CH3C(CH2)O adsorbate on Cu(111) by rev-vdW-DF2 => minimum bond length from adsorbed-species carbon to surface copper 2.20 Å, minimum bond length from adsorbed-species oxygen to surface copper 2.11 Å, largest C-H bond length inside the adsorbate 1.10 Å, longest C-C bond length in the adsorbate 1.50 Å, C–O bond length in the adsorbate 1.31 Å